Computed values

According to r²SCAN+rVV10, a free-standing (101) film of 6 cation layers cut from tetragonal (P42/nmc) Hf0.5Zr0.5O2 (indexed on a 3.6 × 3.6 × 5.2 Å cell, Hf and Zr in alternate planes, bare, doped with 1 Sr for Hf and 1 O vacancy per 45 Å² cell, dopants in the middle layers) (remark: not checked against measurements; the doped film is only metastable) has a solution energy (taking up rock-salt SrO and giving off monoclinic HfO2) of 1.425 eV per Sr and a magnitude of the change on doping in the vacuum-level step of 0.14 eV.